Formula, Symmetry, Theory, Result
Cu3TaTe3Se, R3m, PBE, calculated band gap 1.0 eV
ordered Ta0.8Nb0.2C, "C2/m, No. 12", PET-OMAD-S (machine-learned potential), G_Hill 153.4 GPa; modulus of elasticity (Hill average) 393.5 GPa